- wurtzite-phase Ga0.67Sc0.33N (0001) layer between two grounded N-terminated TiN (111) contacts, 8-cation-layer film, minority cations ordered in zigzag chains, NaCl-type TiN electrodes strained to the film's lattice, monodomain, sharp interfaces: LDA on r2SCAN+rVV10 geometries (remark: the same calculation in HSE06 missed its lab check) electron barrier height for polarization directed away from the interface 2.53 eV, electron Schottky barrier height with polarization pointing toward the interface 1.99 eV, hole barrier Φ_h at the interface with negative bound polarization charge 0.52 eV, hole barrier height for polarization directed toward the interface 1.07 eV